Computed values

According to PET-OMat-S+D3(BJ) (machine-learned potential), Rb3K2LiAs2 (space group R-3m) has a lowest ω_opt(Γ) (< 0 if imaginary) of 41.37 cm⁻¹.
According to GGA-PBEsol, Fe3ZnCd2 intermetallic (space group P4/mmm, #123) has a net magnetization of 1.19 μB/atom.
According to r²SCAN, the calcium gold selenide CaAu2Se4 (space group I41/a, #88) (pressure: 1 GPa) has a mean atomic volume of 23.8 Å3/atom.
At the PET-OMat-S (machine-learned potential) level, Hf6MnAs2 (space group P-62m) shows an elastic stiffness constant C44 of 78.70 GPa, an isotropic Poisson ratio (VRH) of 0.301, an aggregate compressional wave velocity V_P of 4.084 km s⁻¹, a shear sound speed (polycrystalline) of 2.178 km s⁻¹ and a Debye temperature derived from elastic moduli of 271.9 K.
At the AM05 level, Ni2AgCu5 intermetallic (space group Pmm2, #25) shows a near-Fermi-level density of states (DOS, window half-width ≈ 0.2 eV) of 0.507 states/eV per atom.
According to GGA-PBEsol, Mn3Co intermetallic (space group P63/mmc, #194) has a mean atomic volume of 10.2 Å3/atom.
At the r²SCAN level, CuIn5 intermetallic (space group P4/mmm, #123) (-4.5% equibiaxial strain in (100)) (remark: doubtful) shows an E_strained − E_unstrained of 16.35 meV atom⁻¹.
According to PET-MAD-S 1.6+D3(BJ) (machine-learned potential), C4Si (space group R3m) (+2.4% uniaxial strain along [0001]) has a mean atomic volume of 7.6 Å3/atom.